Calculated properties

## CaScBi2 in R-3m, Sb substituting for Bi, 1 in 14
DFT (PBEsol) results
substitution energy: -0.36 eV

## YAu2Si2 in No. 139, In replacing Si (In_Si), 1 in 10
hybrid DFT (HSE06) results
substitution energy: 0.59 eV

## Ta2Nb2MoSe10 in No. 8, Sb replacing Se (Sb_Se) (site 8 of 10), 1 in 30
PET-OMat-S (machine-learned potential) results
remark: doubtful: it includes the strain energy of another functional's geometry
substitution energy: 1.87 eV

## Na2AgSbBr6 in R3, Te substituting for Br (site 1 of 2), 1 in 24
MACE-MPA-0 (machine-learned potential) results
substitution energy: 1.73 eV

## Sc4InAlN6 in Pmm2, Sn substituting for In, 1 in 4
hybrid DFT (HSE06) results
substitution energy: 0.53 eV

## RhSn2 in No. 140, Zr replacing Rh (Zr_Rh), 1 in 8
MS1 results
remark: doubtful: it includes the strain energy of another functional's geometry
substitution energy: 0.73 eV

## Cd2HgSe3 in No. 44, As replacing Hg (As_Hg), 1 in 5
DFT (PBEsol) results
remark: doubtful: it relaxed to a cell whose proportions differ from the given one's by over 8%
substitution energy: 1.70 eV

## CaNiF6 in No. 148, O replacing F (O_F), 1 in 24
DFT (r2SCAN) results
substitution energy: 3.04 eV

## Ta2Si (ditantalum silicide) in No. 140, W replacing Si (W_Si), 1 in 8
PET-OMAD-S (machine-learned potential) results
substitution energy: 3.08 eV

## CaF2 (calcium fluoride) in No. 225, W replacing Ca (W_Ca), 1 in 8
vdW-DF2 results
remark: doubtful: it includes the strain energy of another functional's geometry
substitution energy: 10.77 eV

## In3Ga3PAs5 in No. 6, Ge replacing In (Ge_In) (next to 2 As and 2 P), 1 in 6
r2SCAN+SOC results
remark: doubtful: it includes the strain energy of another functional's geometry
substitution energy: 1.51 eV

## Mg3Ag2Al7 in No. 166, Si replacing Al (Si_Al) (7-fold site), 1 in 28
DFT (PBEsol) results
substitution energy: 0.17 eV

## GaAl6As7 in No. 146, Se replacing As (Se_As) (site 1 of 3), 1 in 28
DFT (r2SCAN) results
remark: doubtful
substitution energy: 0.59 eV

## SrCaPb2Te4 in No. 10, Al replacing Pb (Al_Pb) (site 1 of 2), 1 in 8
DFT (r2SCAN) results
substitution energy: 1.58 eV

## HfZr2TiN2 in No. 38, S replacing N (S_N) (next to 2 Hf, 2 Ti and 2 Zr), 1 in 8
vdW-DF results
remark: doubtful: it includes the strain energy of another functional's geometry
substitution energy: 1.38 eV

## Hf5S2Se6Te2 in No. 156, As replacing Te (As_Te) (site 1 of 2), 1 in 6
PET-OMat-S (machine-learned potential) results
remark: doubtful: it includes the strain energy of another functional's geometry
substitution energy: 0.96 eV

## Zr5Ge3 in No. 193, Sb replacing Ge (Sb_Ge), 1 in 12
DFT (PBEsol) results
substitution energy: 0.40 eV

## Zr3Ir in No. 5, Co replacing Ir (Co_Ir), 1 in 8
hybrid DFT (HSE06) results
substitution energy: 2.47 eV

## Mo3Te4 in No. 148, Cd replacing Mo (Cd_Mo), 1 in 12
DFT (r2SCAN) results
substitution energy: 1.45 eV

## Ca8Bi5S in No. 82, Pb replacing Bi (Pb_Bi) (site 1 of 2), 1 in 10
optB88-vdW results
remark: doubtful: it includes the strain energy of another functional's geometry
substitution energy: 1.20 eV

## LaRu4B4 in No. 86, Ce replacing La (Ce_La), 1 in 4
MACE-MPA-0 (machine-learned potential) results
substitution energy: -0.12 eV

## Ba2FeTaO6 in Fm-3m, Mn substituting for Fe, 1 in 4
hybrid DFT (HSE06) results
remark: not the ground state; doubtful: it includes the strain energy of another functional's geometry
substitution energy: 0.35 eV

## RuNiGaAl in No. 47, Si replacing Al (Si_Al), 1 in 8
r2SCAN+SOC results
substitution energy: 0.69 eV

## MgV2O4 in No. 74, Sb replacing Mg (Sb_Mg), 1 in 4
DFT (PBEsol) results
substitution energy: 6.25 eV

## InAlAs2 in P3m1, Si substituting for Al, 1 in 9
vdW-DF3-opt2 results
remark: doubtful: it includes the strain energy of another functional's geometry
substitution energy: 1.66 eV

## PdSe2 in Pa-3, Ga substituting for Pd, 1 in 8
rVV10+SOC results
substitution energy: 0.18 eV

## ScIn2GaN4 in No. 160, Cd replacing In (Cd_In) (site 2 of 2), 1 in 8
TM results
remark: doubtful: it includes the strain energy of another functional's geometry
substitution energy: 1.73 eV

## HfTiS2Se2 in No. 12, P replacing S (P_S), 1 in 12
rVV10 results
substitution energy: 2.26 eV

## MgPt8 in I4/mmm, Ag substituting for Pt (next to 1 Mg and 11 Pt), 1 in 24
PET-OMat-S (machine-learned potential) results
substitution energy: 0.44 eV

## 1T-ZrTe2 in P-3m1, Lu substituting for Zr, 1 in 9
optB88-vdW results
remark: doubtful: it includes the strain energy of another functional's geometry
substitution energy: -0.50 eV

## CaCuAs in No. 194, Ge replacing As (Ge_As), 1 in 8
mBEEF results
remark: doubtful: it includes the strain energy of another functional's geometry
substitution energy: 1.10 eV

## Ni2In3 in No. 164, Mg replacing Ni (Mg_Ni), 1 in 12
DFT-LDA results
remark: doubtful: it includes the strain energy of another functional's geometry
substitution energy: 0.71 eV